First-principles data

Within WC, the (11-20) surface of Mg3ZnO4 [P3m1] (6.6 Å film) (remark: doubtful: it includes the strain energy of another functional's geometry) is found to have a specific surface energy of 1.41 J m-2.

A (11-20) slab of hexagonal MoWC<sub>2</sub> [#187] (film 5.8 angstroms in thickness) was studied in DFT-PBEsol, where its specific surface energy equals 3.96 J m-2.